DFT results

At the HSE06 on r2SCAN geometries level, an O atom (bonded to 2 Ga and 1 Zn; 2.89 Å from the defect) at an O vacancy holding one H (charge +1; as H on metal; the missing O was bonded to 2 Ga and 2 Zn; nearest metals Ga at 2.2 Å, Zn at 2.4 Å, Ga at 2.4 Å, Zn at 2.6 Å and Ga at 3.5 Å) in amorphous Ga-Zn oxide (Ga:Zn = 2:1) (remark: such values missed their lab check; a learned potential made the glass) shows a ¹⁷O NMR quadrupolar coupling parameter C_Q of 4.32 MHz.

According to HSE06-D3(BJ)//r2SCAN+rVV10 with a ωB97M-V cluster correction, the etch step (*O)3SiF + HCl(g) → (*O)2SiClF + *OH (HCl breaking the Si-O back bond) on α-cristobalite SiO2(101) with 4.9 NH2 per nm² (1.63 nm² cell) (remark: r2SCAN+rVV10 missed its lab check on barriers; the surface is metastable, as it has a lower form) has a transition-state energy minus the sum of the isolated reactant energies of 1.11 eV and a reverse barrier of 0.42 eV.

At the DFT-PBEsol level, the Fe impurity on the (111) surface of cubic platinum (space group Fm-3m) (unreconstructed, with the B step (close-packed, with a triangular microfacet), on the vicinal (332) surface with terraces 12.8 Å wide, one Fe per 8.3 Å of step, with Fe as an adatom on the terrace, in an hcp hollow) shows a Δz above the unrelaxed top layer of the terrace of 1.75 Å and a shortest Fe-Pt interatomic distance of 2.37 Å.

According to r2SCAN+rVV10//rev-vdW-DF2, the elementary step H2* → 2 H* on the Al-terminated (100) surface of RuAl bearing 5.6 preadsorbed I per nm² (1.07 nm² cell) (remark: the same calculation in rev-vdW-DF2 missed its lab check on clean surfaces' barriers; a stray imaginary mode, so a lower structure may lie near) has a reaction barrier measured from the adsorbed reactant of 0.89 eV.

At the rev-vdW-DF2 level, a bilayer of PtSSe (Se-Pt-S from the bottom) on PtS2 sliding from AbC AbC to AbC BcA stacking (sites lettered from the bottom, anions in capitals, strained to a common lattice) (remark: not checked against measurements) shows a lattice parameter of 3.585 Å, a change in the electrostatic potential step (top vacuum minus bottom vacuum) of -72.4 mV and an out-of-plane 2D switchable polarisation (magnitude of ΔPz/2) of 0.320 pC/m.

According to HSE06 on r2SCAN geometries, an O atom (bonded to 1 In and 2 Ga at 1.84 to 2.14 Å) in amorphous In-Ga-O with In:Ga = 1:2 (defect-free, quenched sample 6) (remark: such values missed their lab check; a learned potential made the glass) has a ¹⁷O NMR quadrupolar coupling parameter C_Q of 6.73 MHz.

At the r2SCAN+rVV10 with HSE06 band edges level, Ag_Sb in rhombohedral antimony telluride (with the pure elements as reservoirs) (remark: an unsure finite-size correction; not checked against measurements) shows a defect formation energy E^f for a mid-gap Fermi level of -0.08 eV and an equilibrium charge state for a mid-gap Fermi level of -2 e.

According to DFT (LDA), wurtzite ZnO with Na on 16.7% of the cation sites and B on 16.7% of the cation sites (stress-free, one quasi-random Zn32Na8B8O48 cell) (remark: not checked against measurements) has a κ⊥ (static, perpendicular to c, fixed strain) of 9.72 and a clamped static relative permittivity along the c axis of 9.93.

At the DD-PBE0 level, oxygen interstitial defect in amorphous In-Ga-Zn oxide of metal composition In:Ga:Zn = 1:3:6 (at a site where it rests at charge 0 as a peroxide ion, with O bonded to Zn at 1.96 Å, Zn at 1.98 Å, and O bonded to Zn at 2.01 Å, Zn at 2.07 Å, Fermi level at the conduction band minimum, against ½O2) (remark: a learned potential made the glass; not checked against measurements, and a related check on crystals missed; a single hole may be bound too weakly; one site in one model) shows a formation energy of the defect in the -1 charge state of -0.36 eV.

At the DFT-HSE06 level, the v_B–C_B complex in zincblende boron nitride (charge 0, spin 1, about Cs symmetry, nucleus: B with 4 N at 1.52 to 1.59 Å, 1.52 Å from the atom with the most spin, mean of 2 alike) (remark: in a test radical the isotropic part was over 25% off the all-electron value) shows a ¹¹B Fermi contact term A_iso of -7.36 MHz and an A_dip(¹¹B) (A∥ = A_iso + 2A_dip) of 1.42 MHz.

According to DFT-PBEsol, orthorhombic hafnium disilicide (space group Cmcm) (C49 structure, axes c < a < b, in shear on (010) along [001], other stresses relaxed) (remark: not checked against measurements) has an engineering shear strain γm corresponding to the stress maximum of 19.2 %.

At the DFT-HSE06 level, Os_Ga in wurtzite gallium nitride (space group P6_3mc) (charge +2, spin 1/2, about Cs symmetry, nucleus: Ga with 4 N at 1.91 to 2.06 Å, 3.17 Å from the atom with the most spin, mean of 2 alike) shows a ⁶⁹Ga quadrupole coupling constant of 36.8 MHz, a η_EFG of 0.25, a net spin within the atom's Voronoi cell of 0.012 electrons, a site-projected net spin of s character (PAW sphere) of 0.003 electrons, a l = 1 component of the spin population in the atom's PAW sphere of 0.009 electrons and a d-orbital spin population in the atom's PAW sphere of 0.002 electrons.

According to r2SCAN+rVV10, a polar o-phase (Pca21) ZrO2 (111) film with 6 layers of metal ions and vacuum on both sides (polar axis c, with 1 × (OH⁻ added on the positive face and H⁺ added on the negative face), doped with 2 N for O and 1 O vacancy per 46 Å² cell, dopants in the outermost cation layer at the polarization's positive face) (remark: not checked against measurements; includes a lasting rearrangement of the host; sensitive to the arrangement of H; the k-mesh can miss a band edge) has an IP of the P+ surface of 6.02 eV, an ionization energy of the negative polar surface of 5.81 eV, a depth of the conduction band minimum below the vacuum level of the positive polar face of 2.26 eV, an electron affinity of the negative polar surface of 2.06 eV and a theoretical Eg (counting any surface states) of 3.8 eV.

According to PBEsol ΔSCF on r2SCAN+rVV10 geometries, a C atom (in C6H18HfN3; bonded to 3 H and N; one of 6 alike) of the adsorbed product of the step O-H* + Hf(NMe2)4 → O-Hf(NMe2)3* + HNMe2 on Si0.5Ge0.5(100) with all dimers as OH–Si–Ge–H, alternating in orientation along the row (coverage 0.82 per nm²) (remark: not checked against measurements; one random arrangement of the alloy; the product may have lower forms) has a C 1s binding-energy shift relative to gas-phase Hf(NMe2)4 (C bonded to 3 H and N), averaged over 8 atoms of this kind of -0.60 eV.

At the r2SCAN+rVV10 level, the reaction Si-O + HBr → Si-Br + H-O of one molecule with one Si-O bond in amorphous silicon oxycarbide with 9% C and no H (modelled as Si42C10O64) (at one 1.63 Å bond picked as typical, with the attacked Si bonded to 4 O, and the leaving O to 2 Si at an angle of 134° to the bond, at the transition state) (remark: the glass is a bond-switching model; the attacked bond doesn't fully break) shows an imaginary frequency ν‡ with the rest of the glass network frozen of 240 cm^-1, a r(Si_attacked–O_leaving) of 1.83 Å, a distance between the attacked Si and the Br of the molecule of 2.80 Å, a Br–H distance (Br from the molecule, H the transferred atom) of 2.09 Å and a leaving O–transferred H separation of 1.02 Å.

According to ωB97M-V//r2SCAN+rVV10, the reaction Ga* + 3 F* + 2 Si(CH3)3(OCH3)(g) → GaF(OCH3)2(g) + 2 SiF(CH3)3(g) at the added Ga atom (originally bonded to 6 F) on (01-12) GaF3 with one additional GaF3 unit (2.01 nm² cell) (remark: r2SCAN+rVV10 missed its lab check on which materials etch) has an overall reaction energy per removed atom of 2.24 eV.